Hg3PuSe2Cl6 (space group C2/m) / r2SCAN+rVV10 / energy above hull: 61 meV/atom / cohesive energy: 2.79 eV/atom / density: 5.96 g/cm³ / formation energy with spin-orbit coupling: -1.199 eV/atom
ScFeRuSi2 (space group I-4m2) / r2SCAN / colour CIELAB (L*): 77 / colour CIELAB (a*): -2 / colour CIELAB (b*): 4 / colour CIELAB (C*): 4
tetragonal Sr2TiRh4As3 (space group P-4m2) / r2SCAN / mean Bader charge (Sr): 1.36 e / mean Bader charge (Ti): 1.32 e / mean Bader charge (Rh): -0.66 e / mean Bader charge (As): -0.46 e
η-carbide Mo6Co6C / r2SCAN / shear modulus: 98.5 GPa / Young's modulus: 263 GPa / Poisson ratio: 0.33 / density: 9.69 g/cm³ / hydrostatic bulk modulus: 263 GPa / universal anisotropy index: 0.16
Rb4PuO5 (space group I4) / r2SCAN+U / nearest neighbours (Pu–O): 2.00 Å / nearest neighbours (Rb–O): 2.74 Å
rhombohedral Ba3Rh7P2 (space group R-3m) / r2SCAN / shear modulus: 40.6 GPa / Young's modulus: 107 GPa / Poisson ratio: 0.31 / density: 8.58 g/cm³ / hydrostatic bulk modulus: 94.5 GPa / universal anisotropy index: 0.39
tetragonal RuAl8 (space group I4/mmm) / r2SCAN / electrons per atom (filled shells, Ru 4d): 7.6 / band centre from the Fermi level (filled shells, Ru 4d): -2.69 eV / electrons per atom (filled shells, Al 3p): 2.1 / band centre from the Fermi level (filled shells, Al 3p): -4.51 eV
triclinic CaEuP2O7 (space group P-1) / r2SCAN / electron density of states mass: 0.34 m_e / effective density of conduction states at 300 K: 4.9e+18 per cm³ / distance to the next conduction band of its spin: 0.58 eV / distance to the conduction bottom of the other spin: 0.18 eV / distance to the next valence band of its spin: 0.00 eV